DFT results

amorphous InGaZnO_x (In/Ga/Zn molar ratio 1/3/2), Ga atom (neighbours O at 1.85, 1.86, 1.86 and 1.91 Å; nearest metal In at 3.12 Å; 4.57 Å from the defect) at an O vacancy (charge +1; the missing O was bonded to 2 In and 2 Zn; nearest metals In at 2.0 Å, Zn at 2.1 Å, Zn at 2.3 Å, In at 2.8 Å and Zn at 3.2 Å) by LAK on r2SCAN geometries (remark: not checked against measurements; a learned potential made the glass; the isotropic part lacks core polarization; this form is never the stable one in HSE06) → ⁶⁹Ga isotropic hyperfine coupling constant 131 MHz, smallest-magnitude principal component of the ⁶⁹Ga HFC tensor 126 MHz, principal ⁶⁹Ga HFCC (middle in magnitude) 126 MHz, largest-magnitude principal value of the ⁶⁹Ga hyperfine tensor 143 MHz
amorphous InGaZnO_x (In/Ga/Zn molar ratio 1/2/1), Ga atom (neighbours O at 1.85, 1.85 and 1.86 Å; nearest metal Zn at 3.06 Å; 1.83 Å from the defect) with the most spin in its sphere at an O vacancy (charge +1; the missing O was bonded to 1 In, 2 Ga and 1 Zn; nearest metals Ga at 1.8 Å, In at 2.4 Å, Ga at 2.4 Å, Zn at 2.4 Å and Ga at 3.5 Å) by DFT-r2SCAN (remark: not checked against measurements; a learned potential made the glass; this method's Ga and In couplings were 30 to 70% too small in two measured radicals; the isotropic part lacks core polarization; this form is never the stable one in HSE06) → ⁶⁹Ga isotropic hyperfine coupling constant 2073 MHz, smallest-magnitude principal component of the ⁶⁹Ga HFC tensor 2001 MHz, principal ⁶⁹Ga HFCC (middle in magnitude) 2002 MHz, largest-magnitude principal value of the ⁶⁹Ga hyperfine tensor 2214 MHz
amorphous Ga2O3, Ga atom (neighbours O at 1.80, 1.82, 1.83 and 1.85 Å; nearest metal Ga at 3.01 Å; 4.52 Å from the defect) at interstitial H (charge 0; as unbonded H; nearest metals Ga at 2.4 Å, Ga at 2.7 Å, Ga at 2.8 Å, Ga at 2.9 Å and Ga at 3.0 Å) by LAK on r2SCAN geometries (remark: a learned potential made the glass; the isotropic part lacks core polarization; this form is never the stable one in HSE06) → ⁶⁹Ga isotropic hyperfine coupling constant 13.9 MHz, smallest-magnitude principal component of the ⁶⁹Ga HFC tensor 12.3 MHz, principal ⁶⁹Ga HFCC (middle in magnitude) 12.5 MHz, largest-magnitude principal value of the ⁶⁹Ga hyperfine tensor 16.9 MHz
amorphous In-Ga-Zn oxide (In:Ga:Zn = 1:4:1), Ga atom (neighbours O at 1.86, 1.89, 2.01 and 2.27 Å; nearest metal Zn at 3.00 Å; 1.81 Å from the defect) with the most spin in its sphere at an O vacancy holding one H (charge 0; as H on metal; the missing O was bonded to 2 Ga and 1 Zn; nearest metals Ga at 1.8 Å, Ga at 2.0 Å, Zn at 2.1 Å, Ga at 2.9 Å and Ga at 3.6 Å) by DFT-r2SCAN (remark: not checked against measurements; a learned potential made the glass; it may ionize in a larger cell; this method's Ga and In couplings were 30 to 70% too small in two measured radicals; the isotropic part lacks core polarization; this form is never the stable one in HSE06) → ⁶⁹Ga isotropic hyperfine coupling constant 3810 MHz, smallest-magnitude principal component of the ⁶⁹Ga HFC tensor 3746 MHz, principal ⁶⁹Ga HFCC (middle in magnitude) 3748 MHz, largest-magnitude principal value of the ⁶⁹Ga hyperfine tensor 3936 MHz
amorphous InGaZnO_x (In/Ga/Zn molar ratio 2/3/1), Ga atom (neighbours O at 1.83, 1.84 and 1.91 Å; nearest metal Zn at 3.12 Å; 1.85 Å from the defect) with the most spin in its sphere at an O vacancy (charge +1; the missing O was bonded to 2 Ga and 1 Zn; nearest metals Ga at 1.8 Å, Zn at 2.0 Å, In at 2.5 Å, Ga at 3.0 Å and Zn at 3.2 Å) by HSE06 on r2SCAN geometries (remark: not checked against measurements; a learned potential made the glass; it may ionize in a larger cell; this method's Ga and In couplings were 30 to 70% too small in two measured radicals; the isotropic part lacks core polarization; this form is never the stable one in HSE06) → ⁶⁹Ga isotropic hyperfine coupling constant 2157 MHz, smallest-magnitude principal component of the ⁶⁹Ga HFC tensor 2093 MHz, principal ⁶⁹Ga HFCC (middle in magnitude) 2095 MHz, largest-magnitude principal value of the ⁶⁹Ga hyperfine tensor 2282 MHz
amorphous In-Ga-O with In:Ga = 1:2, Ga atom (neighbours O at 1.85, 1.86, 1.87 and 1.87 Å; nearest metal Ga at 3.03 Å; 3.97 Å from the defect) at an O vacancy (charge +1; the missing O was bonded to 4 Ga; nearest metals Ga at 1.9 Å, Ga at 2.3 Å, Ga at 2.3 Å, Ga at 2.4 Å and Ga at 3.2 Å) by HSE06 on r2SCAN geometries (remark: not checked against measurements; a learned potential made the glass; this method's Ga and In couplings were 30 to 70% too small in two measured radicals; the isotropic part lacks core polarization; this form is never the stable one in HSE06) → ⁶⁹Ga isotropic hyperfine coupling constant 36.2 MHz, smallest-magnitude principal component of the ⁶⁹Ga HFC tensor 33.9 MHz, principal ⁶⁹Ga HFCC (middle in magnitude) 34.4 MHz, largest-magnitude principal value of the ⁶⁹Ga hyperfine tensor 40.4 MHz
amorphous InGaZnO4 (cooled at 3 K/ps), Ga atom (neighbours O at 1.83, 1.91, 1.91, 1.99 and 2.13 Å; H at 2.13 Å; nearest metal Ga at 2.89 Å; 2.13 Å from the defect) at interstitial H (charge 0; as H on metal; nearest metals In at 2.0 Å, Ga at 2.1 Å, Ga at 2.7 Å, Ga at 2.7 Å and In at 2.8 Å) by HSE06 on r2SCAN geometries (remark: a learned potential made the glass; the structure isn't a minimum in HSE06; this method's Ga and In couplings were 30 to 70% too small in two measured radicals; the isotropic part lacks core polarization; this form is never the stable one in HSE06) → ⁶⁹Ga isotropic hyperfine coupling constant -73.2 MHz, smallest-magnitude principal component of the ⁶⁹Ga HFC tensor -67.7 MHz, principal ⁶⁹Ga HFCC (middle in magnitude) -75.7 MHz, largest-magnitude principal value of the ⁶⁹Ga hyperfine tensor -76.2 MHz
amorphous Ga-Zn oxide (Ga:Zn = 1:1), Ga atom (neighbours O at 1.84, 1.84, 1.85 and 1.95 Å; H at 1.96 Å; nearest metal Zn at 2.84 Å; 1.96 Å from the defect) at an O vacancy holding one H (charge 0; as H on metal; the missing O was bonded to 1 Ga and 2 Zn; nearest metals Ga at 1.6 Å, Zn at 1.7 Å, Zn at 2.3 Å, Ga at 3.2 Å and Ga at 3.4 Å) by HSE06 on r2SCAN geometries (remark: not checked against measurements; a learned potential made the glass; this method's Ga and In couplings were 30 to 70% too small in two measured radicals; the isotropic part lacks core polarization; this form is never the stable one in HSE06) → ⁶⁹Ga isotropic hyperfine coupling constant -19.6 MHz, smallest-magnitude principal component of the ⁶⁹Ga HFC tensor -15.3 MHz, principal ⁶⁹Ga HFCC (middle in magnitude) -21.5 MHz, largest-magnitude principal value of the ⁶⁹Ga hyperfine tensor -22.2 MHz
amorphous Ga-Zn oxide (Ga:Zn = 1:5), Ga atom (neighbours O at 1.80, 1.83 and 1.84 Å; nearest metal Zn at 2.88 Å; 1.89 Å from the defect) at an O vacancy (charge +1; the missing O was bonded to 2 Ga and 1 Zn; nearest metals Ga at 1.6 Å, Ga at 1.9 Å, Zn at 2.2 Å, Zn at 3.0 Å and Zn at 3.4 Å) by HSE06 on r2SCAN geometries (remark: not checked against measurements; a learned potential made the glass; the structure isn't a minimum in HSE06; this method's Ga and In couplings were 30 to 70% too small in two measured radicals; the isotropic part lacks core polarization; this form is never the stable one in HSE06) → ⁶⁹Ga isotropic hyperfine coupling constant 258 MHz, smallest-magnitude principal component of the ⁶⁹Ga HFC tensor 224 MHz, principal ⁶⁹Ga HFCC (middle in magnitude) 229 MHz, largest-magnitude principal value of the ⁶⁹Ga hyperfine tensor 322 MHz
amorphous Ga-Zn-O with Ga:Zn = 5:1, Ga atom (neighbours O at 1.82, 1.85, 1.93 and 2.12 Å; nearest metal Ga at 2.78 Å; 1.74 Å from the defect) with the most spin in its sphere at an O vacancy (charge +1; the missing O was bonded to 2 Ga and 1 Zn; nearest metals Ga at 1.6 Å, Ga at 1.7 Å, Zn at 2.2 Å, Ga at 2.9 Å and Ga at 3.2 Å) by LAK on r2SCAN geometries (remark: not checked against measurements; a learned potential made the glass; the isotropic part lacks core polarization; this form is never the stable one in HSE06) → ⁶⁹Ga isotropic hyperfine coupling constant 1249 MHz, smallest-magnitude principal component of the ⁶⁹Ga HFC tensor 1202 MHz, principal ⁶⁹Ga HFCC (middle in magnitude) 1206 MHz, largest-magnitude principal value of the ⁶⁹Ga hyperfine tensor 1339 MHz
amorphous Ga-Zn-O with Ga:Zn = 2:1, Ga atom (neighbours O at 1.83, 1.91, 1.92, 1.99 and 2.16 Å; nearest metal Ga at 2.84 Å; 4.91 Å from the defect) at an O vacancy (charge +1; the missing O was bonded to 2 Ga and 1 Zn; nearest metals Ga at 1.4 Å, Ga at 1.8 Å, Zn at 2.6 Å, Ga at 3.5 Å and Zn at 3.6 Å) by HSE06 on r2SCAN geometries (remark: not checked against measurements; a learned potential made the glass; this method's Ga and In couplings were 30 to 70% too small in two measured radicals; the isotropic part lacks core polarization; this form is never the stable one in HSE06) → ⁶⁹Ga isotropic hyperfine coupling constant 12.2 MHz, smallest-magnitude principal component of the ⁶⁹Ga HFC tensor 11.2 MHz, principal ⁶⁹Ga HFCC (middle in magnitude) 11.5 MHz, largest-magnitude principal value of the ⁶⁹Ga hyperfine tensor 14.0 MHz
amorphous In-Ga-Zn oxide (In:Ga:Zn = 1:3:6), Ga atom (neighbours O at 1.82, 1.84 and 1.88 Å; nearest metal Ga at 2.72 Å; 2.82 Å from the defect) with the most spin in its sphere at an O vacancy holding one H (charge 0; as H on metal; the missing O was bonded to 1 Ga and 3 Zn; nearest metals Ga at 1.8 Å, Zn at 1.9 Å, Zn at 2.4 Å, Zn at 2.7 Å and Ga at 2.9 Å) by DFT-r2SCAN (remark: not checked against measurements; a learned potential made the glass; it may ionize in a larger cell; this method's Ga and In couplings were 30 to 70% too small in two measured radicals; the isotropic part lacks core polarization; this form is never the stable one in HSE06) → ⁶⁹Ga isotropic hyperfine coupling constant 1307 MHz, smallest-magnitude principal component of the ⁶⁹Ga HFC tensor 1259 MHz, principal ⁶⁹Ga HFCC (middle in magnitude) 1263 MHz, largest-magnitude principal value of the ⁶⁹Ga hyperfine tensor 1399 MHz